Computed values

clean 2×1-reconstructed Si(001), reaction SiH3Cl(g) → SiH2Cl* + H* (dissociative adsorption) at facing atoms of two dimer rows (bare Si and bare Si), computational cell spanning 2.36 nm^2; transition-state theory on r²SCAN+rVV10 (remark: this method missed its lab check on barriers); log10(r/s⁻¹) per free site from the gas at 1 Torr and 400 °C: 4.2; log10(r/s⁻¹) per free site from the gas at 1 Torr and 600 °C: 3.6; log10(r/s⁻¹) per free site from the gas at 1 Torr and 800 °C: 3.3; log10(r/s⁻¹) per free site from the gas at 1 Torr and 1000 °C: 3.1; log10(k_f/s⁻¹) at 400 °C starting from the adsorbed pre-reaction complex: 11.8; log10(k_f/s⁻¹) at 600 °C starting from the adsorbed pre-reaction complex: 11.9
Sn at the bcc Mo Σ3(110) twist grain boundary, one segregated atom for every 0.84 nm² of boundary; RPBE (remark: the same calculation in r2SCAN missed its lab check); solute segregation energy to the lowest-energy site from a substitutional site in bulk Mo (negative if bound): -0.13 eV
interstitial O at the coincidence interface of Al3Sc(111) with O-terminated α-quartz SiO2(0001), Γ = 1/0.87 atoms/nm², 3:4 interface supercell, twisted by 30°, SiO2 lattice strained 1.7% and 1.7%; RPBE (remark: not checked against measurements; an idealized interface, with no sites tried inside the SiO2; the partner has distorted; a lower structure may exist); lowest segregation energy relative to an interstitial site in bulk Al3Sc (negative = favored): -1.99 eV
a-InGaZnO (In:Ga:Zn = 10:1:1), In atom (bonded to 5 O; 3.81 Å from the defect) at an O vacancy (charge +2; the missing O was bonded to 3 In; nearest metals In at 1.9 Å, In at 2.2 Å, In at 2.6 Å, In at 3.5 Å and In at 3.7 Å); HSE06 on r²SCAN geometries (remark: such values missed their lab check, which had only other elements; a learned potential made the glass; the structure isn't a minimum in HSE06; includes a lasting rearrangement of the glass; the sign means little, as η is near 1); nuclear quadrupole interaction constant C_Q(¹¹⁵In): -214 MHz
bare Cu(111), reaction Hf(OtBu)4 → Hf(OtBu)3* + OtBu* (Hf(OtBu)4 = tetrakis(tert-butoxo)hafnium) at a full inhibitor layer of ethanol (bound by EtOH → C2H5O* + ½ H2; 4.7 per nm²), less one molecule per cell,, 1.48 nm² cell, gas at 10 Pa; transition-state theory on rev-vdW-DF2//r²SCAN+rVV10 (remark: not checked against measurements; a product has no bond to the surface, and might desorb; includes a rearrangement of the surface; the inhibitors move aside, over an unknown barrier; with estimated vibrations); log10 of the net rate per site in s⁻¹ at 150 °C, ignoring competing reactions: -14.4; log10 of the net rate per site in s⁻¹ at 250 °C, ignoring competing reactions: -12.5; log10 of the net rate per site in s⁻¹ at 350 °C, ignoring competing reactions: -11.2
elementary step CHC* + * → C2* + H* on θ-CuAl2(001) with Al termination; RPBE//rev-vdW-DF2 (remark: the surface itself rearranges); activation energy from the adsorbed reactant: 0.94 eV
amorphous Si3N4 with 4.3 NH2 and 4.3 NH per nm², reaction [C2H3O2]* + Ru(dmbd)(CO)3 → [C2H3O2]Ru(dmbd)(CO)2* + CO (Ru(dmbd)(CO)3 = tricarbonyl(2,3-dimethylbutadiene)ruthenium) at a full inhibitor layer of acetic acid (bound by AcOH + NH2* → C2H3O2* + NH3; 4.3 per nm²), 1.16 nm² cell, gas at 10 Pa; transition-state theory on rev-vdW-DF2//r²SCAN+rVV10 (remark: not checked against measurements; from a constrained structure, not a true saddle; its edge-sharing tetrahedra may be unusually reactive; one patch of a glass that a learned potential made; the slab has a lower form; the true top may be higher; with estimated vibrations); log10 of the forward rate constant from the adsorbed state (s⁻¹) at 250 °C: -8.6
clean α-Al2O3(0001) surface, etch step *OH + *OH → *O + H2O(g) (H2O forming from OH and a neighbouring OH; once the site has reacted with 2 HCl), in-plane supercell area: 1.37 nm2; rev-vdW-DF2//r²SCAN+rVV10 (remark: not checked against measurements; the initial surface may have a lower form); activation energy: 1.39 eV; activation energy of the reverse reaction, measured from the adsorbed products: 0.04 eV; largest cumulative energy rise from any state to a later one on the reaction and desorption pathway: 2.53 eV
clean (0001) surface of ruthenium, tricarbonyl(trimethylenemethane)ruthenium adsorbed on a full inhibitor layer of butylphosphonic acid (bound by BuPO3H2 → PC4H10O3* + ½ H2; 5.7 per nm²), 1.57 nm² periodic slab model; r²SCAN+rVV10 (remark: not checked against measurements; the reference layer relaxed to a lower form); E_ads of the molecule (negative = bound): -0.40 eV
isolated system of one neutral vanadium atom and one neutral iodine atom, energies in the center-of-mass system, collision at zero impact parameter, lowest state found; scalar-relativistic Hartree-Fock (remark: not checked against measurements); apsis of the collision at 1 eV: 2.058 Å; apsis of the collision at 3 eV: 1.960 Å; apsis of the collision at 10 eV: 1.741 Å; apsis of the collision at 30 eV: 1.469 Å; apsis of the collision at 100 eV: 1.152 Å; apsis of the collision at 300 eV: 0.878 Å
baddeleyite-type HfO2, oxygen-site fluorine, orientation average for 1×10²⁰ defects per cm³ of charge -1 on 3-coordinated O sites, excluding phonon scattering by free carriers; HSE06 (partly with r²SCAN force constants) + T-matrix and Boltzmann transport (remark: the same calculation in r2SCAN missed its lab check on dopants that give free carriers; the defect's scattering is probably a little low; the change in the bonds probably reaches beyond the atoms calculated; the host's anharmonic force constants fit less well than usual); decrease in the lattice contribution to the thermal conductivity at 300 K: 12 %; Δ(1/κ) at 300 K: 10 m K/kW
detachment of a ligand from Ir(acac)3* to form Ir(acac)2* and acac* on the (211) facet of iridium, acac: acetylacetonate; optB88-vdW//rev-vdW-DF2 (remark: the same calculation in rev-vdW-DF2 missed its lab check; DFT didn't follow the whole path); activation energy from the adsorbed reactant: 1.21 eV; transition-state energy relative to the gas-phase reactant: -2.12 eV
amorphous InGaZnO4 surface with an OH density of 6.9 nm⁻², reaction O-InCl2* + H2O → O-InCl(OH)* + HCl (co-reactant's ligand exchange; following O-H* + InCl3 → O-InCl2* + HCl; the grafted In is bonded to three O of the surface), 1.16 nm² simulation cell; r²SCAN+rVV10 (remark: this method missed its lab check on barriers; a higher saddle may lie on the way; a lower path may exist; no saddle was found; one patch of a glass that a learned potential made); activation energy from the adsorbed state: 1.72 eV
gas-phase reaction ZnCl2 + HCOOH → Zn(HCOO)Cl + HCl; ωB97X-D3(BJ); newly formed Zn–O bond distance in product 1: 2.03 Å; Mayer bond order of the first product's new zinc–oxygen bond: 0.99; q_Hirshfeld(Zn) in product 1: 0.61 e; H-Cl bond length in the second product (bond formed by the reaction): 1.28 Å; second-product Mayer bond order for the newly created H–Cl bond: 0.99
α-cristobalite SiO2(101) surface with 4.9 single silanols/nm², etch step (*O)3Sn(OH) + HCl(g) → (*O)3SnCl + H2O(g) (HCl replacing OH; Sn in place of the reacting Si atom), lateral cell size: 1.63 nm²; r²SCAN+rVV10 (remark: not checked against measurements); binding energy of the reactant to the surface (negative if bound): -0.41 eV; overall reaction energy (isolated reactants to isolated products): -0.51 eV; reaction energy before product desorption (relative to isolated reactants): -1.15 eV; desorption energy of the gas-phase product: 0.64 eV
a-InGaZnO (In:Ga:Zn = 1:1:2), Zn atom (bonded to 3 O; to 4 O without the defect; 1.60 Å from the defect) at an O vacancy holding one H (charge -1; as H on metal; the missing O was bonded to 2 In and 2 Zn; nearest metals Zn at 1.6 Å, In at 1.9 Å, Zn at 2.3 Å, In at 2.8 Å and Zn at 3.5 Å); HSE06 on r²SCAN geometries (remark: such values missed their lab check; a learned potential made the glass; metals trap two of the electrons, and in HSE06 such forms are almost never as stable as charge +1); ⁶⁷Zn quadrupole coupling constant (C_Q): -14.2 MHz
gas-phase dissociation SiI(NMe2)2 → Si(NMe2)2 + I; PBE0-D3(BJ)//ωB97X-D3(BJ) (remark: not checked against measurements); BDE(0 K): 1.72 eV
gaseous In(OtBu), name: (tert-butoxo)indium; ωB97M-V//ωB97X-D3(BJ) (remark: not checked against measurements); AIE: 8.14 eV
interstitial H in amorphous In-Ga-Zn oxide (In:Ga:Zn = 2:1:2), 161-atom sample no. 3; HSE06 + transition-state theory with r²SCAN prefactors (remark: a learned potential made the glass; the activation energy is too high, to judge by measurements); log10 D (cm²/s) at 100 °C, q = +1: -15.8; log10 D (cm²/s) at 200 °C, q = +1: -13.0; log10 D (cm²/s) at 300 °C, q = +1: -11.2; log10 D (cm²/s) at 400 °C, q = +1: -9.9
amorphous Ga2O3, O atom (of a hydroxyl; neighbours Ga at 1.90 Å (which has 5 O), Ga at 2.01 Å (6 O); H at 0.969 Å; 0.97 Å from the defect) at interstitial H (charge +1; as a hydroxyl; nearest metals Ga at 2.3 Å, Ga at 2.6 Å, Ga at 2.7 Å, Ga at 2.8 Å and Ga at 2.9 Å); LAK on r²SCAN geometries (remark: such values missed their lab check; a learned potential made the glass; includes a lasting rearrangement of the glass); ¹⁷O quadrupolar coupling constant C_Q: -7.41 MHz; quadrupolar asymmetry: 0.48
ZrCu2Cd [#225], geometry optimized at the r²SCAN level; HSE06 + Boltzmann transport with a constant relaxation time (remark: the same calculation in r2SCAN missed its lab check on Hall coefficients for a constant mean free path); weak-field ordinary Hall coefficient at 295 K: 1.18 ×10⁻¹⁰ m³/C
dissociation of adsorbed Ta(NH)F4 to adsorbed TaF4 and NH on N-terminated ε-TaN(10-11); harmonic transition-state theory on RPBE//rev-vdW-DF2; log10(k_1/s⁻¹), forward step, T = 200 °C: 5.7; log10(k_1/s⁻¹), forward step, T = 300 °C: 7.0; log10(k_1/s⁻¹), forward step, T = 400 °C: 8.0; log10 of the reverse rate coefficient in s⁻¹ per surface site at 300 °C, for unit coverages of the reacting species: 2.9
Rh(111) slab with a SiH adsorbate layer, periodic surface cell of 1.01 square nanometres; rev-vdW-DF2; E_form per adsorbate (mean, 1.0 nm⁻², reference states SiH4(g), H2(g)): -1.85 eV; E_form per adsorbate (mean, 4.0 nm⁻², reference states SiH4(g), H2(g)): -1.88 eV; E_form per adsorbate (mean, 6.0 nm⁻², reference states SiH4(g), H2(g)): -1.89 eV; E_form per adsorbate (mean, 7.9 nm⁻², reference states SiH4(g), H2(g)): -1.85 eV; E_form per adsorbate (mean, 9.9 nm⁻², reference states SiH4(g), H2(g)): -1.72 eV; E_form per adsorbate (mean, 12.9 nm⁻², reference states SiH4(g), H2(g)): -1.39 eV
amorphous TiO2 surface with an OH density of 4.1 nm⁻², reaction O-H* + MoO2Br2 → O-MoOBr2(OH)*, lateral cell area 1.46 nm², under 10 Pa of gas; transition-state theory on HSE06-D3(BJ)//r²SCAN+rVV10 (remark: r2SCAN+rVV10 missed its lab check on sticking probabilities; a higher saddle may lie on the way; an unconfirmed saddle; from a constrained structure, not a true saddle; one patch of a glass that a learned potential made; the product can fall back, so it assumes a further step that takes 1 s; with estimated vibrations); log10 of the net rate per site in s⁻¹ at 150 °C, ignoring competing reactions: 1.6; log10 of the net rate per site in s⁻¹ at 250 °C, ignoring competing reactions: -1.2; log10 of the net rate per site in s⁻¹ at 350 °C, ignoring competing reactions: -3.3; log10 of the net rate per site in s⁻¹ at 450 °C, ignoring competing reactions: -4.9
the aqueous conversion of [Ta(CHO2)(OH)4(H2O)] (distorted octahedral, singlet, ligand bound by 1 carboxyl O) to [Ta(CHO2)(OH)4] (octahedral, singlet, ligand bound by 2 carboxyl O), balanced by liquid water; ligand, in any protonation state: formate; r²SCAN-D4/SMD//B3LYP-D4 with no outer waters (remark: not checked against measurements); Gibbs energy change under standard-state conditions at 25 °C: 17.4 kJ/mol
interstitial O in amorphous Ga-Zn oxide (Ga:Zn = 1:5), at a site where it rests at charge 0 as a peroxide ion, with O bonded to Zn at 1.97 Å, Zn at 2.26 Å, Zn at 2.31 Å, Zn at 2.35 Å, and O bonded to Zn at 2.01 Å, Zn at 2.16 Å; DD-PBE0 (remark: a learned potential made the glass; not checked against measurements, and a related check on crystals missed; one site in one model); (2−/0) charge transition level below the CBM: 1.46 eV; (2−/0) charge transition level above the VBM: 2.14 eV
HCl-adsorbed hydroxylated hexagonal La2O3(0001) (3.3 HCl nm⁻², rearranged OH termination), in-plane supercell area: 1.20 nm2; r²SCAN+rVV10 (remark: a rebuilt layer, which a real surface needn't reach); VBM of the upper half of the slab vs. vacuum: -6.97 eV; local LUMO energy in the slab's upper half (vacuum level as zero): -2.68 eV
3C-SiC (F-43m) with Ga on 1.56% of the Si sites (7.6×10²⁰ cm⁻³), periodic array of neutral dopants, at the undoped r2SCAN lattice, no spin-orbit coupling; DFT-r2SCAN (remark: not checked against measurements); shift of the valence band maximum on doping, referenced to the host atomic cores: 0.106 eV; unfolded weight at the valence band edge E_v: 81 %; gallium character of the valence band edge: 4.4 %; CBM energy of the doped crystal relative to the pristine CBM, after alignment at the host cores: 0.054 eV; fraction of spectral weight preserved at the conduction band edge: 99 %; Ga-projected weight of the conduction-band edge: 1.0 %
model 2 of an amorphous SiO2 film on amorphous InGaZnO4, mean line of the regular O atoms inside the amorphous InGaZnO4 in a stack; PBEsol ΔSCF on HSE06 geometries (remark: one small model of the interface); E_CL(O 1s) − E_VBM(a-InGaZnO4) on a binding-energy scale calibrated to one measured line: 529.07 eV
Ti3SiC2 [#194], diffusion of interstitial ruthenium; RPBE on r²SCAN geometries (remark: not checked against measurements); migration energy in the (001) plane: 0.86 eV; upper bound on the migration barrier for three-dimensional diffusion: 7.98 eV; solution energy at the highest saddle point, relative to bulk Ru: 1.54 eV
the reactant complex of the gas-phase reaction Zr(N(CH3)2)4 + SiH3OH → Zr(N(CH3)2)3(OSiH3) + HN(CH3)2, singlet; second reactant: a molecular model of a lone silanol, in its smallest model; surface modeled: silica; PW6B95-D3(BJ)//ωB97X-D3(BJ) (remark: not checked against measurements); 298 K enthalpy referenced to the isolated reactants: -69.9 kJ/mol
polar orthorhombic (Pca21) HfO2 with In on 3.12% of the cation sites and Ta on 3.12% of the cation sites, stress-free, single Hf30InTaO64 special quasirandom structure, collective polarization reversal through the nonpolar tetragonal intermediate; DFT-PBEsol (remark: not checked against measurements); switching barrier E_b: 77.6 meV per formula unit; energy of the switched state referenced to the as-built state, dopants staying on the same sites: -0.6 meV per formula unit; ½ΔP on switching, c-axis component: 54.2 μC/cm2